{"compound": "amorphous SiO2 with 4.1 OH per nm²", "system": "reaction [C7H17NO2Si]H* + MoO2Cl2 → [C7H17NO2Si]MoO2Cl* + HCl at a full inhibitor layer of (3-aminopropyl)triethoxysilane (bound by APTES + H* → SiC7H18NO2* + C2H6O; 1.4 per nm²), less one molecule per cell,, 1.45 nm² cell, gas at 10 Pa", "method": "transition-state theory on ωB97M-V//r²SCAN+rVV10", "remark": "not checked against measurements; one patch of a glass that a learned potential made; the slab has a lower form; with estimated vibrations", "log10 of the net rate per site in s⁻¹ at 250 °C, for this reaction in the absence of competing ones": -1.7, "log10 of the net rate per site in s⁻¹ at 400 °C, for this reaction in the absence of competing ones": -1.3, "log10 of the net rate per site in s⁻¹ at 550 °C, for this reaction in the absence of competing ones": -1.1}
{"compound": "a-Si3N4 with an areal density of 4.3 per nm² for NH2 and 4.3 per nm² for NH", "system": "reaction N-H* + Ru(EtCp)2 → N-Ru(EtCp)* + EtCpH (Ru(EtCp)2 = bis(ethylcyclopentadienyl)ruthenium) at a full inhibitor layer of HCOOH (bound by HCOOH + NH2* → CHO2* + NH3; 4.3 per nm²), 1.16 nm² cell, gas at 10 Pa", "method": "transition-state theory on ωB97M-V//r²SCAN+rVV10", "remark": "not checked against measurements; its edge-sharing tetrahedra may be unusually reactive; one patch of a glass that a learned potential made; the slab has a lower form; with estimated vibrations", "log10 of the net rate per site in s⁻¹ at 150 °C, for this reaction in the absence of competing ones": -28.6, "log10 of the net rate per site in s⁻¹ at 250 °C, for this reaction in the absence of competing ones": -23.3, "log10 of the net rate per site in s⁻¹ at 350 °C, for this reaction in the absence of competing ones": -19.8}